{"compound": "HfMo2O8", "space_group": "P-3m1, No. 164", "method": "HSE06+D3", "maximum zone-centre vibrational frequency of the computational cell [cm^-1]": 1054}
{"compound": "Cd2AlPO2", "space_group": "Cmc21", "method": "r2SCAN meta-GGA", "maximum zone-centre vibrational frequency of the computational cell [cm^-1]": 697.9}
{"compound": "Rb2SiH6", "space_group": "Fm-3m, No. 225", "method": "DFT-LDA", "maximum zone-centre vibrational frequency of the computational cell [cm^-1]": 1748, "polycrystalline Poisson's ratio ν (Hill average)": 0.281, "isotropic aggregate VP [km/s]": 3.781, "transverse elastic wave velocity in the polycrystal [km/s]": 2.088, "Debye temperature from elastic constants [K]": 292.8}
{"compound": "AgCuGa2S2Te2", "space_group": "C2, No. 5", "method": "HSE06 hybrid DFT", "maximum zone-centre vibrational frequency of the computational cell [cm^-1]": 321.0}
{"compound": "RbCrS2", "space_group": "R3m", "method": "r2SCAN meta-GGA", "maximum zone-centre vibrational frequency of the computational cell [cm^-1]": 332.1, "maximum local spin moment [μ_B]": 2.982}
{"compound": "WV4", "space_group": "P-1, No. 2", "method": "PET-OMat-S (machine-learned potential)", "maximum zone-centre vibrational frequency of the computational cell [cm^-1]": 248.8}
{"compound": "MgZnCd2Te4", "space_group": "Cm", "method": "HSE06 hybrid DFT", "maximum zone-centre vibrational frequency of the computational cell [cm^-1]": 257.5, "energy relative to the composition-weighted average of MgCdTe2 and ZnCdTe2 in their Cm forms [meV atom⁻¹]": 4.072}
{"compound": "Sb", "space_group": "C2/m", "method": "DFT-LDA", "maximum zone-centre vibrational frequency of the computational cell [cm^-1]": 135.2}
{"compound": "1T-HfS2", "method": "rev-vdW-DF2", "maximum zone-centre vibrational frequency of the computational cell [cm^-1]": 328.3}
{"compound": "SiSe2", "space_group": "I-42d, No. 122", "method": "r2SCAN meta-GGA", "maximum zone-centre vibrational frequency of the computational cell [cm^-1]": 448.4}
{"compound": "LaInTe2", "space_group": "R3m", "method": "r2SCAN meta-GGA", "maximum zone-centre vibrational frequency of the computational cell [cm^-1]": 133.1}
{"compound": "CuAgAl2O4", "space_group": "I-4", "method": "HSE06 hybrid DFT", "maximum zone-centre vibrational frequency of the computational cell [cm^-1]": 805.1}
{"compound": "WSb2", "space_group": "I4/mcm, No. 140", "method": "MACE-MPA-0 (machine-learned potential)", "maximum zone-centre vibrational frequency of the computational cell [cm^-1]": 165.1}
{"compound": "NaAlSeS", "space_group": "C2, No. 5", "method": "HSE06 hybrid DFT", "maximum zone-centre vibrational frequency of the computational cell [cm^-1]": 494.0, "energy relative to the composition-weighted average of NaAlSe2 and NaAlS2 in their C2/c forms [meV atom⁻¹]": 5.422}
{"compound": "CoTi", "space_group": "P4/mmm", "system": "on the lattice of CoMn", "method": "PET-OMat-S (machine-learned potential)", "maximum zone-centre vibrational frequency of the computational cell [cm^-1]": 422.3}
{"compound": "β-HgS", "method": "DFT (PBEsol)", "maximum zone-centre vibrational frequency of the computational cell [cm^-1]": 170.0}